compound; space group; case; theory; remark; result
hexagonal CoCu3; P-6m2; (11-20) surface plane, thickness t = 7.5 Å; PBEsol; -; surface energy γ 2.13 J/m2
monoclinic PdNiSn; P21/m; -; LDA; doubtful: it includes the strain energy of another functional's geometry; E_f -0.37 eV per atom
orthorhombic Mg4YAg; Pmma; -; PBEsol; -; volume per atom 22.8 Å^3/atom
hexagonal ordered Mg0.5Hg0.5I; P63/mmc; -; HSE06; -; "lattice parameter a 4.162 Å; lattice parameter c 24.58 Å"
HfIn2; -; slab cut parallel to the (010) plane, thickness ~14 Å, Cd replacing the outermost In atoms; HSE06; -; work function Φ 4.15 eV
triclinic CsHS2O7; P-1; P dopant on an O site (site 7 of 7), on 1 of 28 sublattice sites; LDA; doubtful; calculated maximum bandgap in the neighbourhood of the Fermi energy 2.885 eV
tetragonal GeSiC; I-4m2; (100) surface plane, thickness t = 10.0 Å; r²SCAN; -; surface energy γ 1.31 J/m2
orthorhombic Pt3AgCu2Al2; Pmmm; neutral antisite Cu on the Al sublattice, 32-atom simulation cell; r²SCAN; -; electronic density of states near the Fermi level (within about 0.4 eV) 0.234 states/eV per atom
cubic Mo6CoAg; Pm-3; -; HSE12s; -; "electronic density of states near the Fermi level (within about 0.4 eV) 0.535 states/eV per atom; near-EF spin polarization 4.40 %; maximum site-projected spin moment 2.619 μB"
TaPdZn2; P4/mmm; (110) surface, 10.1 Å film; optB86b-vdW; -; work function Φ 4.67 eV
TaNbAsP; Pc; neutral P vacancy (next to 4 Nb and 2 Ta), 32-atom cell, from the pure elements; PET-OMAD-S+D3(BJ) (machine-learned potential); -; E_f 5.05 eV
trigonal SbTe; P-3m1; Pd dopant on a Sb site (site 2 of 3), on 1 of 24 sublattice sites; B3PW91; doubtful: the moment doesn't fit the electron count, so bands are partly filled on this k-mesh; "total magnetic moment per cell 2.5 μB; maximum site-projected spin moment 0.633 μB"